DFT results

When c-BN is calculated with r2SCAN+rVV10, the energy relative to the P63/mmc structure is 24.71 meV/atom.

When MoN₂ (#187) (-2% biaxial strain in the (0001) plane) is calculated with DFT-r2SCAN (remark: without LO-TO splitting), the top optical phonon is 1107 cm⁻¹.